Simulation summary

Within PBEsol, AlTaO4 in C2/m is found to have a mean separation ⟨d⟩ between tantalum and its 6 closest neighbors of 2.006 Å.

Within GLLB-SC, ordered Bi2Se1.5Te1.5 in P2/m is found to have a computed smallest direct gap of 0.562 eV.

The (010) surface plane of TiV3O8 in Immm (9.7 Å thick) was studied in PBEsol (remark: doubtful: it includes the strain energy of another functional's geometry), where its surface energy γ equals 0.67 J/m².

Within rev-vdW-DF2, a nanosheet of ordered WSe1.5Te0.5 in C2/m (1 ML) is found to have a formation energy of -0.34 eV per atom.